DFT results

DFT (PBEsol) predicts that CaCuSn in Imm2 (DFT-r2SCAN optimised structure, a$_{0}$ < c$_{0}$ < b$_{0}$) has an average Fermi velocity of 5.17 ×10⁵ m/s.